formula	space group	system	theory	work function [eV]
C15 CsBi$_2$(331) surface	-	-	r²SCAN+rVV10	2.76
Hf$_4$CuSi$_4$(20$\bar{1}$) surface	C2/m	-	r2SCAN meta-GGA	4.34
BaCu$_4$Ge$_2$(10$\bar{1}$7) surface	R$\bar{3}$m	-	r2SCAN meta-GGA	3.78
TaV3C2	Imma	(211) surface	r²SCAN+rVV10	3.63